Computed values

formula; case; functional; remark; result
aqueous cleavage of the Si-C bond of Si(OH)3-CH=CH2 (a cluster model of a low-k film, as made or after a plasma) by HF2⁻; 3 added explicit waters, c(etchant) = 1 mol/L, along the associative path; LC-ωPBE-D3(BJ)/SMD//B3LYP-D4; this method missed its lab check; "Gibbs energy barrier at 25 °C (largest rise from the reactants or any minimum reached first) 129.7 kJ/mol; log10 of the Eyring rate per bond in s⁻¹ (25 °C, 1 mol/L of etchant) -9.9"
aqueous cleavage of the Si-O bond of Si(OH)3-OAl(OH)3⁻ (a cluster model of a silicate of Al) by water; in neat water with 3 additional explicit waters, associative route; ωB97M-V/SMD//B3LYP-D4; "this method missed its lab check; includes the metal's uptake of water; the metal may hold too few waters; forms with a further bridge, which can be much lower, were left out"; "electronic energy of the reactant complex relative to the separated reactants -66.7 kJ/mol; electronic energy of the first transition state relative to the separated reactants (Si-O forms and 2 H transfers) 46.6 kJ/mol; electronic energy of the intermediate relative to the separated reactants (adduct) -10.8 kJ/mol; electronic energy of the second transition state relative to the separated reactants (Si-O breaks) -4.3 kJ/mol; electronic energy of the product complex relative to the separated reactants -37.8 kJ/mol"
fluorinated β-Ga2O3(010), with 11.6 F per nm²; ligand transfer F* + Al(CH3)3 → CH3* + AlF(CH3)2, which hands CH3 to a top Ga atom (originally bonded to 3 F and 2 O), 1.37 nm² cell; r2SCAN+rVV10; "not checked against measurements; a ligand has nearly transferred in the adsorbed state; the surface is metastable, as it has a lower form"; adsorption energy before reaction (negative if bound) -2.40 eV
MnP-type nickel monosilicide; iron dopant on a nickel site (FeNi); DFT-r2SCAN; not checked against measurements; "relaxation volume -0.4 Å³; slope of the formation energy with tensile biaxial strain in the (001) plane 61 meV/%; slope of the formation energy with tensile strain under uniaxial stress along [100] 2 meV/%"